Calculated properties

We ran PBEsol on BeZnCuGaS4 in I-4 and found that its mean electron mass is 0.22 m_e.